First-principles data

Task: estimate the r2SCAN result for IrAu2Zn8 (Immm, #71).
Answer: stiffness matrix element C11 163 GPa, stiffness matrix element C12 131 GPa, stiffness matrix element C13 107 GPa, stiffness matrix element C22 128 GPa, stiffness matrix element C23 109 GPa and stiffness matrix element C33 142 GPa

Task: estimate the r2SCAN result for LaRhAuGa2 (P4/nmm, #129).
Answer: density of states at the Fermi energy including spin-orbit interaction 0.76 per eV per atom

Task: estimate the r2SCAN+rVV10 result for LaZnInSe3 (Pnma, #62).
Answer: average partial charge on lanthanum by Bader partitioning 1.85 e, average partial charge on zinc by Bader partitioning 0.75 e, average partial charge on indium by Bader partitioning 0.65 e and average partial charge on selenium by Bader partitioning -1.08 e

Task: estimate the r2SCAN result for CaTiGe3 (P63/mmc) (remark: metallic, and in good metals electrons carry most of the heat).
Answer: K/μ 1.91, compressional wave velocity 5.24 km/s, shear wave velocity 2.91 km/s, average sound velocity 3.24 km/s, Debye temperature 356 K and minimum lattice thermal conductivity κ_min 0.84 W/(m K)